1. AuCsC₂ (P4₂/mmc, No. 131): BLYP+D3(BJ) (remark: doubtful) reciprocal of the direction-averaged inverse hole effective mass 0.856 m0
2. ScHf2VC4 (P2/m): PBEsol+DMFT maximum long-time d-shell magnetic moment in the paramagnetic phase 0.088 μB, largest unscreened (instantaneous) d-shell local moment 1.700 μB, ratio of the quasiparticle effective mass to the band mass 1.052
3. Ga₂In₂N₃As (P3m1, No. 156), ε_[0001] = -1.6%, uniaxial: PBEsol cell volume per atom 16 Å3/atom
4. MoPbSe₃Te (Pm, No. 6): r²SCAN+rVV10 calculated electronic band gap 0.0 eV
5. Heusler AlFe₂V: PET-OMat-S (machine-learned potential) cell volume per atom 12 Å3/atom
6. Au₂AgSb (Pmmm, No. 47): SevenNet-l3i5 (machine-learned potential) (remark: doubtful: it relaxed to a cell whose proportions differ from the given one's by over 8%) cell volume per atom 23 Å3/atom
7. Bi₂Ca₄SrO₂ (Pmm2, No. 25): SevenNet-0+D3(BJ) (machine-learned potential) polycrystalline shear modulus in the Voigt-Reuss-Hill approximation 23.85 GPa, VRH-averaged elastic modulus E 62.16 GPa, Poisson's ratio (Voigt–Reuss–Hill average) 0.303, longitudinal wave velocity of the polycrystalline aggregate 4.034 km s⁻¹, transverse sound velocity vt of the polycrystalline aggregate 2.144 km s⁻¹, Debye temperature from elastic wave velocities 244.5 K
8. HfS₂O₆ (P3̄m1, No. 164): DD-RSH-CAM calculated electronic band gap 7.2 eV